First-principles data

According to DFT (PBE), V6FeGe (Pm-3) has a volume of 13.1 Å³/atom.
At the DFT (PBEsol) level, Ti4Ge3C (P-43m) shows a density of states within about 0.2 eV of the Fermi level of 0.811 states/eV per atom.
At the PBE+D3(BJ) level, trigonal Ga₄TeSe₃ (P3m1) (ε_[0001] = -0.5%, uniaxial) shows a lowest optical phonon at the zone centre (negative if imaginary) of 23.53 cm⁻¹.
At the PET-MAD-S 1.6 (machine-learned potential) level, cubic TlY₃P₄ (Pm3̄m) shows an energy of formation of -1.27 eV/atom.